Mg diffusion along the coincidence interface of Cu(001) with TiN(001), matched at 13:9 surface cells, rotated by 33.7°, TiN strained by 1.5% and 1.5% by DFT-PBEsol (remark: the same calculation in r2SCAN missed its lab check; an idealized interface) -> Q ∥ [110] (incl. any defect formation) 1.28 eV, Q ∥ [-110] (incl. any defect formation) 1.28 eV, change in diffusion activation energy from bulk to boundary (direction of lowest activation energy) -0.60 eV, E_a,gb(min) − E_a,bulk + ΔE_seg -1.31 eV